First-principles data

compound; space group; case; method; remark; result
Cu2MgSeSiTe3; Cm; biaxially strained by +0.75% in the (001) plane; DFT (PBEsol); -; "E_strain 0.564 meV/atom; direction-averaged in-plane stress σ_ip (positive for tension) 0.467 GPa"
ordered Ga0.5Al0.5P0.25Sb0.5As0.25; C2; -; DFT (PBEsol); -; "hole effective mass (harmonic mean over directions) 0.206 m0; Hill shear modulus 36.51 GPa; VRH Young's modulus 92.04 GPa; highest Γ-point phonon frequency of the simulation cell 400.9 1/cm; enthalpy of mixing ΔH_mix from the Fmm2 end members Ga2Al2PAs3 and Ga2Al2PSb3 4.283 meV/atom; Poisson's ratio (Voigt–Reuss–Hill average) 0.260"
ordered In0.5Ga0.5P0.25As0.75; P3m1; uniaxially strained by +2.4% along [0001]; HSE06 hybrid DFT; -; calculated bandgap 0.4 eV
I3PZn3; Pm; uniaxially strained by -3.6% along [100]; DFT (PBEsol); -; "lowest zone-center optical phonon frequency (negative if imaginary) 34.44 1/cm; mean electronic dielectric constant ε_∞ 6.264; mean long-wavelength refractive index 2.503"
ordered Hg0.75Zn0.25Se0.25Te0.75; Pm; -; DFT (PBEsol); -; lowest zone-center optical phonon frequency (negative if imaginary) 14.99 1/cm
BaF6Ti; Fm-3m; -; DFT (PBEsol); doubtful; m_e* 4.80 m0
AlSnSeS; Ima2; -; DFT-LDA; -; density of states within about 0.4 eV of the Fermi energy 0.297 states/eV per atom
Mo6Ta2Ti; P-31m; -; LAK; -; volume per atom 17 Å³ per atom
ordered ZnGa0.5Al1.5O4; R-3m; biaxially strained by +2.4% in the (0001) plane; r2SCAN meta-GGA; without LO-TO splitting; highest optical phonon frequency at Γ 730 1/cm
Hf3Ir6Mg2Mn; Immm; -; r2SCAN meta-GGA; -; formation energy -0.9 eV per atom
GaNZr2; Cm; -; r2SCAN meta-GGA; -; "density of states within about 0.4 eV of the Fermi energy 0.366 states/eV per atom; highest Γ-point phonon frequency of the simulation cell 519.1 1/cm"
Ge2MoNbSi2; Amm2; -; DFT (PBEsol); -; "density of states within about 0.2 eV of the Fermi energy 0.303 states/eV per atom; Hill shear modulus 145.9 GPa; VRH Young's modulus 345.7 GPa; Poisson's ratio (Voigt–Reuss–Hill average) 0.185; longitudinal wave velocity of the polycrystalline aggregate 7.146 km/s; polycrystalline shear wave velocity 4.443 km/s"